Formula, Symmetry, Functional, Result, observed
PbSe, I4/m, HSE06, computed smallest valence-to-conduction band separation at the same k-point 1.79 eV, "PbSe (rocksalt, Fm-3m): smallest direct gap = 0.29 eV (300 K)"
cubic ZnSO4, F-43m, HSE06, computed smallest valence-to-conduction band separation at the same k-point 6.46 eV; mass per unit volume 2.26 g/cm3; decomposition energy ΔEd (compound minus competing phases) 61 meV atom⁻¹, ZnSO4 (Pnma): density = 3.8 g/cm³
Cu3AsSe4, I-42m, HSE06, computed smallest valence-to-conduction band separation at the same k-point 0.42 eV; mass per unit volume 5.57 g/cm3; decomposition energy ΔEd (compound minus competing phases) -39 meV atom⁻¹, "band gap = 0.88 eV (298 K), density = 5.61 g/cm³"
half-Heusler MgNaP, F-43m, HSE06, computed smallest valence-to-conduction band separation at the same k-point 2.33 eV, -
triclinic CrLi10Si3O14, P1, HSE06, computed smallest valence-to-conduction band separation at the same k-point 2.07 eV, -
LuAlF6, R-3, r²SCAN0, computed smallest valence-to-conduction band separation at the same k-point 10.97 eV; mass per unit volume 4.56 g/cm3; decomposition energy ΔEd (compound minus competing phases) 28 meV atom⁻¹, -
orthorhombic strontium manganese iridium oxide (SrMnIrO6), Pna2_1, r2SCAN, computed smallest valence-to-conduction band separation at the same k-point 0.55 eV, -
rhombohedral lithium zirconium chloride (Li2ZrCl6), R-3, r²SCAN+rVV10, computed smallest valence-to-conduction band separation at the same k-point 4.03 eV, -
monoclinic BaBePO4F, Cc, HSE06, computed smallest valence-to-conduction band separation at the same k-point 8.34 eV, -
orthorhombic ordered MnSe0.5S0.5, Pmc2_1, HSE06, computed smallest valence-to-conduction band separation at the same k-point 3.58 eV; mass per unit volume 3.83 g/cm3, -
CaB4, Pnma, HSE06, computed smallest valence-to-conduction band separation at the same k-point 0.98 eV, -
tetragonal ruthenium bismuth bromide (RuBi4Br2), I4/m, PBE, computed smallest valence-to-conduction band separation at the same k-point 0.53 eV, -